Simulation summary

formula & space group & system & method & remark & ZPL position for hole capture by a center of charge 0 [eV] & d_FC (hole capture, initial charge state 0) [eV] & emission maximum assuming radiative hole capture by a center of charge 0 [eV] & PL band width W(300 K) for hole capture by the 0 state [eV] \\
\hline
ordered In0.5Al0.5P & P-4m2 & Hf_In & HSE06 hybrid DFT & this method missed its lab check on levels & 1.77 & 0.13 & 1.64 & 0.19 \\